[LDA] MnP-type PdSi, (010) slab, 6.9 Å film (remark: doubtful): density of states within about 0.2 eV of the Fermi level = 0.391 states/eV per atom
[LDA] Mo1 Se4 Ta1 (Pmmn), 2D slab, 3 layers: density of states within about 0.2 eV of the Fermi level = 0.588 states/eV per atom
[revPBE] fluorite-type LuH2 (Fm-3m), (111) slab, 8.7 Å film: density of states within about 0.2 eV of the Fermi level = 0.138 states/eV per atom
[PW91] Au1 Bi2 (Fm-3m) (remark: doubtful): density of states within about 0.2 eV of the Fermi level = 0.268 states/eV per atom
[r2SCAN] Pd1 Pt1 Si2 (Pmc21), (010) slab, 6.0 Å film: density of states within about 0.2 eV of the Fermi level = 0.436 states/eV per atom
[WC] Au2 Sc1 (I4/mmm), (001) slab, 8.8 Å film: density of states within about 0.2 eV of the Fermi level = 0.855 states/eV per atom
[MS2] H2 Ti1, film with its surfaces parallel to the (111) planes, about 10 Å thick, with Br for the outermost H: density of states within about 0.2 eV of the Fermi level = 0.410 states/eV per atom
[PBEsol] Co3 Fe1, film with its surfaces parallel to the (001) planes, about 8 Å thick ({111} on the underlying cubic axes), with Mn for the outermost Fe: density of states within about 0.2 eV of the Fermi level = 1.284 states/eV per atom, spin polarisation near the Fermi level = -33.08 %, largest spin moment on one atom = 2.833 μB
[PBEsol] Ag1 Zn2 (P63/mmc), (10-10) slab, 13.1 Å film (remark: doubtful): density of states within about 0.2 eV of the Fermi level = 0.319 states/eV per atom
[PBEsol] L12 TaCo3 (Pm-3m), (111) surface, 6.2 Å film: density of states within about 0.2 eV of the Fermi level = 1.749 states/eV per atom
[PBEsol] Si1 Ta2 (I4/mcm), (101) slab, 9.7 Å film: density of states within about 0.2 eV of the Fermi level = 0.828 states/eV per atom
[r2SCAN] Co1 Hf1 Ni1 Si2 (P4/nmm), (100) slab, 7.4 Å film: density of states within about 0.2 eV of the Fermi level = 0.699 states/eV per atom